First-principles data

[r²SCAN+rVV10] monoclinic (P21/c) Hf0.5Zr0.5O2 with Al on 12.5% of the cation sites and Nb on 12.5% of the cation sites, stress-free, one quasi-random Hf12Zr12Al4Nb4O64 cell (remark: not checked against measurements): energy relative to the polar o-phase (Pca2_1) = -45.0 meV per formula unit
[ωB97M-V//r²SCAN+rVV10] HCHO adsorbed on bare α-Al2O3(0001), coverage 0.73 per nm², intact: adsorbate binding energy Eb (more negative = stronger binding) = -1.63 eV
[rev-vdW-DF2] PtSi(s) formation via PtF₆(g) + 5/6 Si₃H₈(g) → PtSi(s) + 3/2 SiF₄(g) + 10/3 H₂(g) (remark: this method missed its lab check, putting depositions too far uphill): electronic energy of reaction = -17.94 eV, Gibbs free energy of reaction at 200 °C and 1 bar partial pressure of each gas = -19.38 eV, Gibbs free energy of reaction at 300 °C and 1 bar partial pressure of each gas = -19.65 eV, Gibbs free energy of reaction at 400 °C and 1 bar partial pressure of each gas = -19.93 eV
[r²SCAN-D4//ωB97X-D3(BJ)] gaseous EtOH, name: ethanol: adiabatic ionization potential = 9.93 eV
[harmonic transition-state theory on rev-vdW-DF2] dissociation of adsorbed SiH₃OC(CH₃)(CHC(CH₃)(O)) into acac* and SiH₃* on Rh(211), acac: acetylacetonate (remark: this method missed its lab check on barriers; a lower, chelated state may have been missed; the path may rise further; it probably has a faster way to split; only an estimate, as no saddle converged; further bonds break past the saddle): decadic logarithm of the forward rate coefficient in s⁻¹ at 200 °C = 11.4, decadic logarithm of the forward rate coefficient in s⁻¹ at 300 °C = 11.7, decadic logarithm of the forward rate coefficient in s⁻¹ at 400 °C = 11.9
[transition-state theory on r²SCAN+rVV10] a single Cu adatom on Ru(0001) with Mo in a quarter of its top layer (remark: not checked against measurements; the added element's arrangement is assumed): site-to-site jump frequency per path along the easiest direction at 25 °C = 2.2e+08 s⁻¹, site-to-site jump frequency per path along the easiest direction at 100 °C = 1.4e+09 s⁻¹, site-to-site jump frequency per path along the easiest direction at 250 °C = 1.1e+10 s⁻¹, site-to-site jump frequency per path along the easiest direction at 400 °C = 3.4e+10 s⁻¹
[r2SCAN meta-GGA] scandium-doped wurtzite AlN (50% of cation sites), (0001) film at -3% biaxial strain, one quasi-random Al24Sc24N48 cell (remark: the same calculation in r2SCAN+rVV10 missed its lab check): ε∞ perpendicular to c = 5.25, ε∞,∥ = 5.49
[transition-state theory on optB88-vdW//r²SCAN+rVV10 (no better than guessing on published processes)] model native CuO_x surface (Cu₂O(100), 5.6 bridge-bonded OH per nm²) relative to an amorphous SiO₂ surface (4.1 OH per nm²), initial uptake of HfCl4 after the inhibitor ethanol (100 Pa; a layer with a one-molecule gap in each cell wherever it stays), precursor at 10 Pa (remark: r2SCAN+rVV10 missed its lab check on sticking probabilities; first steps on ideal surfaces, not a film's selectivity; one patch of a glass that a learned potential made; the limits are for a further step that takes 1 s or no time; the slab has a lower form; this approach missed its lab check on selectivity; uptake on oxidised Cu may be too low): log₁₀ of uptake rate on oxidized Cu over SiO₂ (lower limit, 150 °C) = -3.3, log₁₀ of uptake rate on oxidized Cu over SiO₂ (lower limit, 250 °C) = -3.5, log₁₀ of uptake rate on oxidized Cu over SiO₂ (lower limit, 350 °C) = -3.5, upper limit of log10 of the uptake rate on oxidized Cu over that on SiO₂ at 150 °C = 0.0, upper limit of log10 of the uptake rate on oxidized Cu over that on SiO₂ at 250 °C = 0.0, upper limit of log10 of the uptake rate on oxidized Cu over that on SiO₂ at 350 °C = -0.1
[RPBE//rev-vdW-DF2] overlayer of O atoms on hexagonal MoSi₂(10-11) (Si termination), 1.07 nm² cell (remark: not checked against measurements; the surface itself rearranges; at best metastable in rev-vdW-DF2): average formation energy per adsorbate at a coverage of 20.6 nm⁻², relative to gas-phase O₂ = -2.99 eV
[r²SCAN+rVV10] amorphous SiO₂ with 4.1 OH/nm², reaction C4H12NOSi* + H* → C4H13NOSi at a full inhibitor layer of bis(dimethylamino)dimethylsilane (bound by SiMe2(NMe2)2 + H* → SiC4H12N* + C2H7N; 2.1 per nm²), 1.45 nm² cell (remark: one patch of a glass that a learned potential made; the slab has a lower form): Bader atomic charge of the Si atom taking part in the reaction, at the transition state = 3.32 e, Bader atomic charge of the H atom taking part in the reaction, at the transition state = 0.67 e
[r²SCAN+rVV10] slab model of the monoclinic ZrO₂ (-111) surface (P21/c, free-standing, 6 cation layers), bare, doped with 1 Ti for Zr per 44 Å² cell, dopants in the outermost cation layer (remark: not checked against measurements): mean effective coordination number (ECoN) of Ti = 3.1, average Ti bond length = 1.830 Å, mean QTAIM charge of Ti = 2.25 e, avg. bond-vector change (far from dopants) = 0.00 Å
[r2SCAN meta-GGA] Σ5 (210)[001] symmetric tilt grain boundary in rock-salt TiC: largest cavity radius, center to nearest nucleus = 1.87 Å
[r²SCAN+rVV10] clean Si(111)-2×2 with adatoms, band of the antisymmetric C-H stretch of CH3 bonded to Si (2 modes per cell) at the reacting site after the step SiH3CH3(g) → SiH2CH3* + H* (at an adatom and the nearest rest atom (bare Si and bare Si)), 1.5 nm² cell (remark: not checked against measurements; this method's intensities are noisy on Si and Ge, and weak ones by twofold or more; the product may have lower forms): out-of-plane IR intensity per cell = 1.7 km/mol
[ωB97M-V//ωB97X-D3(BJ)] MoS⁺ formation from gas-phase MoSF (e⁻ + MoSF → MoS⁺ + F + 2e⁻) (remark: not checked against measurements): thermochemical onset at 0 K = 13.00 eV
[r2SCAN meta-GGA] zinc(II) sulfide in F-43m, 1/2[1-10](111) slip, in the shuffle set, with 2×10²⁰ free electrons per cm³ (remark: not checked against measurements): unstable stacking fault energy γ_usf with in-plane relaxation also allowed = 833 mJ/m², fractional slip displacement at the energy maximum, with lateral as well as normal relaxation = 0.5
[r2SCAN meta-GGA] trivalent silicon defect (neighbors: 2 Ge + 1 O) near the interface of Si-lattice-matched strained Si₀.₇₅Ge₀.₂₅(001) with a HfO₂-on-SiO₂ dielectric, 0.4 Å into the Si0.75Ge0.25 from interface 4, the lower (001) face of Si0.75Ge0.25 against SiO2, total charge -1, reaction: Si-H → bare Si + H in a nearby bond (remark: one path at one site in one model; the bonds that change differ from those named; the same calculation in HSE06 missed its lab check): ETS − EFS = 0.64 eV
[detailed balance with unit sticking on rev-vdW-DF2] CH3CN adsorbed on Al/Co-terminated CoAl(110) (remark: this method missed its lab check on binding energies): lg(k_des/s⁻¹) at T = 200 °C = -5.3, lg(k_des/s⁻¹) at T = 300 °C = -1.4, lg(k_des/s⁻¹) at T = 400 °C = 1.3
[HSE06 on r²SCAN geometries] amorphous Ga-Zn oxide (Ga:Zn = 2:1), O atom (bonded to 2 Ga and 1 Zn; 3.74 Å from the defect) at interstitial H (charge -1; as a hydroxyl; nearest metals Ga at 2.5 Å, Ga at 2.5 Å, Zn at 2.6 Å, Zn at 2.7 Å and Ga at 3.1 Å) (remark: such values missed their lab check; a learned potential made the glass; metals trap two of the electrons, and in HSE06 such forms are almost never as stable as charge +1; includes a lasting rearrangement of the glass): ¹⁷O C_Q = 6.20 MHz
[rev-vdW-DF2] the reaction CH2NC* → CH2* + CN* on Si-terminated NiSi2(111): transition-state N–C bond length for the bond being broken = 2.18 Å, magnitude of the imaginary vibrational wavenumber at the saddle point, slab kept rigid = 326 1/cm, net QTAIM charge on the adsorbate in the transition state = -1.39 e, ZPE correction to Ea,fwd = -0.10 eV
[r²SCAN+rVV10] zinc and titanium co-doped Al₀.₆₇Sc₀.₃₃N, hexagonal BN-like polymorph with planarity enforced, 4.17% and 4.17% of cation sites respectively, stress-free, one quasi-random Al28Sc16Ti2Zn2N48 cell: cell volume per cation = 22.06 Å^3, ratio of the c to the a lattice parameter = 1.250
[ωB97M-V/SMD//B3LYP-D4 with no outer waters] [Sn(NH₃)₃(H₂O)₂]2+ cation in aqueous media, roughly square pyramidal, singlet: IAO partial charge of Sn = 1.07 e, mean q_IAO per NH₃ ligand = 0.26 e, ⟨q_IAO⟩ of the H₂O ligands = 0.08 e, charge of the most positive hydrogen atom in the intrinsic atomic orbital basis = 0.420 e
[DD-RSH-CAM] hafnium zirconate in Cmmm, La_Zr (remark: a lower state may be missing; this method missed its lab check on levels): zero-phonon line energy E_ZPL for capture of an electron by the defect with charge 0 = 5.12 eV, relaxation energy for electron capture in charge state 0 = 1.62 eV, average vibrational quantum for electron capture by a centre of charge 0 = 47 meV, S (Huang–Rhys, lower bound) for e⁻ capture at q = 0 = 34.2, classical energy barrier to non-radiative electron capture by the defect in charge state 0 = 1.89 eV, peak emission energy Eem for electron capture at charge 0 (if radiative) = 3.50 eV
[LAK on r²SCAN geometries] amorphous In-Zn oxide (In:Zn = 1:5), In atom (bonded to 5 O; 2.70 Å from the defect) at interstitial H (charge -1; as a hydroxyl; nearest metals Zn at 2.4 Å, Zn at 2.5 Å, Zn at 2.5 Å, Zn at 2.6 Å and Zn at 2.7 Å) (remark: such values missed their lab check, which had only other elements; a learned potential made the glass; metals trap two of the electrons, and in HSE06 such forms are almost never as stable as charge +1; includes a lasting rearrangement of the glass): QCC C_Q for In-115 = -359 MHz
[harmonic transition-state theory on optB88-vdW//rev-vdW-DF2] *CH₃N(C)CH₂CNCH₂ → *CH₃N(C)CH₂CNCH + *H over Ni(111) (remark: the same calculation in rev-vdW-DF2 missed its lab check on barriers): decadic logarithm of the forward rate coefficient in s⁻¹ at 200 °C = 8.3, decadic logarithm of the forward rate coefficient in s⁻¹ at 300 °C = 9.2, decadic logarithm of the forward rate coefficient in s⁻¹ at 400 °C = 9.9, 300 °C reverse rate constant per site at unit coverages, log10(k/s⁻¹) = 7.7
[CCSD(T)//ωB97X-D3(BJ)] the gas-phase ligand exchange TaI5 + AlH(CH3)2 → TaHI4 + Al(CH3)2I (remark: not checked against measurements): molar reaction enthalpy ΔrH at T = 298 K = -60.2 kJ mol⁻¹
[ωB97M-V/C-PCM//B3LYP-D4] hydrolytic Si–O cleavage facilitated by aqueous F⁻ in a Si(OH)₃-OSi(OH)₃ cluster representing SiO₂, 3 further explicit waters, etchant at 1 mol/L, associative path (remark: this method missed its lab check; in ωB97M-V/SMD it lies below a neighboring minimum, so is no barrier from that side): ΔG at 25 °C from the separated reactants to the first transition state (Si–O bond formation with hydrogen transfer) = 51.7 kJ mol⁻¹
[ωB97M-V/SMD//B3LYP-D4] second activated complex formed as HF splits the silicon–oxygen bond of Si(OSiH₃)F₂-OSiH₃ (a cluster mimicking SiO₂) in aqueous solution, 2 further explicit waters, etchant at 1 mol/L, associative path; at this point: H transfer: WBI of the Si–O bond to the leaving group = 0.47, q_IAO(central Si) = 2.02 e, IAO atomic charge on the departing O atom = -0.91 e
[ωB97M-V//ωB97X-D3(BJ)] OH⁺ + As(OH)₂ + 2e⁻ fragmentation channel of gas-phase As(OH)₃ under electron impact (remark: not checked against measurements): thermochemical onset at 0 K = 16.87 eV
[r²SCAN+rVV10] amorphous HfO₂ with 6.7 OH/nm², reaction C5H13O2Si* + H* → C3H8 + C2H6O2Si* at a full inhibitor layer of trimethoxy(propyl)silane (bound by Si(nPr)(OMe)3 + H* → SiC5H13O2* + CH4O; 2.5 per nm²), 1.19 nm² cell (remark: this method missed its lab check on layers' densities and losses; one patch of a glass that a learned potential made): activation barrier = 2.25 eV, ΔE_rxn to the adsorbed products = -0.13 eV, reaction energy to the separated products = 0.25 eV, energy required to desorb the gaseous product = 0.38 eV
[r2SCAN meta-GGA] tantalum mononitride in P-6m2, WC-type structure, in tension along [0001], other stresses relaxed: E_strain at tensile strain ε = 15% = 481.3 meV per atom
[DFT (PBEsol)] Ce-doped t-Hf₀.₅Zr₀.₅O₂ (P42/nmc, 6.25% Ce on cation sites), clamped to the polar phase's (111) plane at -2% biaxial strain, in its own lowest orientation, one quasi-random Hf15Zr15Ce2O64 cell (remark: not checked against measurements; the tetragonal cell is distorted, and is tetragonal only on average): smallest of the three pseudocubic lattice parameters = 5.131 Å, intermediate edge length of the pseudocubic cell = 5.139 Å, largest pseudocubic lattice parameter = 5.287 Å
[LAK on r²SCAN geometries] amorphous phase of In-Ga-Zn-O with 2:2:1 cation stoichiometry, Ga atom (bonded to 5 O; 3.17 Å from the defect) at interstitial H (charge -1; as a hydroxyl; nearest metals Zn at 2.4 Å, Ga at 2.5 Å, In at 2.5 Å, In at 3.0 Å and Ga at 3.2 Å) (remark: such values missed their lab check; a learned potential made the glass; it may ionize in a larger cell; metals trap two of the electrons, and in HSE06 such forms are almost never as stable as charge +1): ⁷¹Ga quadrupole coupling constant (C_Q) = -16.1 MHz